compound	space group	system	method	HSE06+MBD-FI exfoliation energy [meV/Å^2]
Nb1 Pd1 Te2	#14	scheme: MBD-FI, parts: layers	HSE06+MBD-FI (on r²SCAN+rVV10's structures)	28.8